- BaSr4Ta2Nb2O15 [P3m1, #156]: r²SCAN electron effective mass m* 0.84 m0
- orthorhombic germanium monosulfide, sheet, 4-layer slab: LDA electron effective mass m* 2.36 m0
- SnGeSi2O8 [Imm2, #44]: r²SCAN electron effective mass m* 0.33 m0
- Hf2SnS6 [C2/m, #12]: r2SCAN+D3(BJ) electron effective mass m* 0.60 m0
- Co2Br5Cl [Amm2]: rev-vdW-DF2 electron effective mass m* 1.18 m0
- Tl3NSeS2 [Cm, #8]: PBE (remark: doubtful: the gap is so narrow that the bands may be inverted) electron effective mass m* 0.55 m0
- Al6P3Sb2As [Pm]: r²SCAN (remark: doubtful) electron effective mass m* 0.29 m0
- In2SeS [R3m]: PBEsol+D3(BJ) electron effective mass m* 0.10 m0
- Al3InGa2Se4S2 [Cm]: PBE+D3(BJ) (remark: doubtful) electron effective mass m* 0.46 m0
- SrHfSi3O9 [P-6c2, #188]: LDA electron effective mass m* 0.51 m0
- Sb2Se3 (antimony selenide) [Pnma, #62], sheet, 2-layer slab: PBE+D3(BJ) (remark: doubtful) electron effective mass m* 0.19 m0
- γ-TaNO: PBEsol electron effective mass m* 1.12 m0
- CdCl2 (cadmium chloride) [R-3m, #166], sheet, 3-layer slab: LDA electron effective mass m* 0.36 m0
- AlCl3 (aluminum chloride) [C2/m, #12], sheet, 2-layer slab: optB88-vdW electron effective mass m* 1.45 m0
- Cd3ZnTe2S2 [Cmm2]: PBEsol+U electron effective mass m* 0.07 m0
- SnO (tin monoxide) [Pmn21, #31], sheet, 3-layer slab: LDA (remark: doubtful: this method may have relaxed the cell to another structure than the given one) electron effective mass m* 0.25 m0
- GeBiSbTe4 [R3m]: rev-vdW-DF2 electron effective mass m* 0.09 m0
- InAl2N3 [Cmc21]: PBE electron effective mass m* 0.25 m0
- Na2Sr6BiSbO12 [R-3, #148]: mBJ electron effective mass m* 1.12 m0
- In2TeSe [Cm], sheet, 2 layers: LDA electron effective mass m* 0.13 m0
- Sn4S3O5 [P1, #1]: PBE (remark: doubtful: the gap is so narrow that the bands may be inverted) electron effective mass m* 0.36 m0
- Sn2GeSiO8 [P-1, #2]: WC electron effective mass m* 0.21 m0
- Sn3SiC4 [P-43m, #215]: PBEsol electron effective mass m* 0.55 m0
- In4AlAsP3Sb [P1]: PBEsol electron effective mass m* 0.05 m0